Computed values

With ωB97M-V//ωB97X-D3(BJ), we obtain for the gas-phase reaction MoH2Cp2 + SiH3OSiOSiH3 → MoH(SiH(OSiH3)2)Cp2 (second reactant: a molecular model of a twofold Si, which is a silylene; surface modeled: silica) a κ_Eckart (highest TS, 100 °C) of 1, a κ_Eckart (highest TS, 200 °C) of 1, a κ_Eckart (highest TS, 300 °C) of 1 and a κ_Eckart (highest TS, 400 °C) of 1.
With ωB97M-V//ωB97X-D3(BJ), we obtain for the bimolecular gas-phase exchange MoF6 + Al(CH3)3 → Mo(CH3)F5 + Al(CH3)2F a κ_Eckart (highest TS, 100 °C) of 1, a κ_Eckart (highest TS, 200 °C) of 1, a κ_Eckart (highest TS, 300 °C) of 1 and a κ_Eckart (highest TS, 400 °C) of 1.
Calculations on the gas-phase ligand exchange SiH(N(CH3)2)3 + AlH3 → SiH2(N(CH3)2)2 + AlH2(N(CH3)2) with ωB97M-V//ωB97X-D3(BJ) yield a κ_Eckart (highest TS, 100 °C) of 1, a κ_Eckart (highest TS, 200 °C) of 1, a κ_Eckart (highest TS, 300 °C) of 1 and a κ_Eckart (highest TS, 400 °C) of 1.
Calculations on gas-phase silyl group transfer between WF6 and Si2Cl6 producing W(SiCl3)F5 and SiCl3F with ωB97M-V//ωB97X-D3(BJ) yield a κ_Eckart (highest TS, 100 °C) of 1, a κ_Eckart (highest TS, 200 °C) of 1, a κ_Eckart (highest TS, 300 °C) of 1 and a κ_Eckart (highest TS, 400 °C) of 1.
Calculations on the bimolecular gas-phase exchange Ir(CH2CHCH2)(CO)3 + AlH3 → IrH(CO)3 + AlH2(CH2CHCH2) with ωB97M-V//ωB97X-D3(BJ) yield a κ_Eckart (highest TS, 100 °C) of 1, a κ_Eckart (highest TS, 200 °C) of 1, a κ_Eckart (highest TS, 300 °C) of 1 and a κ_Eckart (highest TS, 400 °C) of 1.
Calculations on the gas-phase reaction HfI4 + SiF(OSiH3)3 → HfFI3 + SiI(OSiH3)3 (second reactant: a molecular model of a fluoride; surface modeled: silica) with ωB97M-V//ωB97X-D3(BJ) (remark: another of the model's groups binds in the highest saddle, which may lie too low) yield a κ_Eckart (highest TS, 100 °C) of 1, a κ_Eckart (highest TS, 200 °C) of 1, a κ_Eckart (highest TS, 300 °C) of 1 and a κ_Eckart (highest TS, 400 °C) of 1.
Calculations on the gas-phase reaction Si(OCH3)3(CH2CH2CH3) + cyclo[CH2SiH2CH2SiH2] → Si(OCH3)2(CH2CH2CH3)(CH2SiH2CH2SiH2OCH3) (second reactant: a molecular model of a carbosilane ring of two Si; surface modeled: a low-k organosilicate) with ωB97M-V//ωB97X-D3(BJ) yield a κ_Eckart (highest TS, 100 °C) of 1, a κ_Eckart (highest TS, 200 °C) of 1, a κ_Eckart (highest TS, 300 °C) of 1 and a κ_Eckart (highest TS, 400 °C) of 1.
With ωB97M-V//ωB97X-D3(BJ), we obtain for the gas-phase reaction between TaF5 and SiH3 yielding TaF4 and SiH3F by abstraction a κ_Eckart (highest TS, 100 °C) of 1, a κ_Eckart (highest TS, 200 °C) of 1, a κ_Eckart (highest TS, 300 °C) of 1 and a κ_Eckart (highest TS, 400 °C) of 1.